DFT results

crystal	symmetry	observed	theory	remark	heat of formation [eV per atom]
monoclinic Al5InAs6	C2, monoclinic	-	DFT-LDA	doubtful: it includes the strain energy of another functional's geometry	-0.4
orthorhombic MoTa3W5	Imm2, orthorhombic	-	OFR2	doubtful: it includes the strain energy of another functional's geometry	-0.1
orthorhombic PdK2S2	Pbam, orthorhombic	-	DFT-LDA	doubtful: it includes the strain energy of another functional's geometry	-1.0
CdS	R3m	CdS (ZnS type): formation enthalpy -162 kJ/mol, or -0.84 eV/atom	hybrid DFT (HSE06)	-	-0.8
cubic ThCs2Cl6	Fm-3m, cubic	ThCs2Cl6 (P-3m1): formation enthalpy -508.7 kcal/mol (298 K, solution calorimetry)	MACE-MPA-0 (machine-learned potential)	-	-2.3
monoclinic ordered Ba0.2Ca0.8Te0.4Se0.6	Cm, monoclinic	-	PET-OMAD-S (machine-learned potential)	-	-1.9
monoclinic Ga2Cs2P2O	C2/m, monoclinic	-	WC	-	-1.0
monoclinic ScYGe4	P2/c, monoclinic	-	vdW-DF2	doubtful: it includes the strain energy of another functional's geometry	-0.2
hexagonal Nb3Ta4N7	P-6m2, hexagonal	-	DFT (r2SCAN)	-	-1.3
trigonal AlCo2Ge2	P-3m1, trigonal	-	DFT (PBEsol)	-	-0.4
tetragonal Zr2AsN	P4/mmm, tetragonal	-	rev-vdW-DF2	doubtful: it includes the strain energy of another functional's geometry	-1.0
RhPt2Sn4	R-3m	-	hybrid DFT (HSE06)	doubtful: it includes the strain energy of another functional's geometry	-0.6
monoclinic ordered AgAl0.5Ga0.5STe	C2, monoclinic	-	DFT (PBEsol)	-	-0.4
Ca3PbH2	Cmcm	-	BEEF-vdW	doubtful: it includes the strain energy of another functional's geometry	-0.6
triclinic Ni9Nb3Ti2Zr	P1, triclinic	-	DFT (r2SCAN)	-	-0.2
orthorhombic Al2SSe2	Imm2, orthorhombic	-	DFT-LDA	doubtful: it includes the strain energy of another functional's geometry	-0.9